[r2SCAN+D3(BJ)] CsIrS2 in P63/mmc, neutral Cu interstitial, 32-atom cell, from the pure elements (remark: doubtful): E_f = 3.42 eV
[SevenNet-l3i5 (machine-learned potential)] CaF2 in P-62m, No. 189, neutral missing fluorine atom (11-fold site), in the calcium-rich limit, using a cell of 54 atoms: E_f = 0.03 eV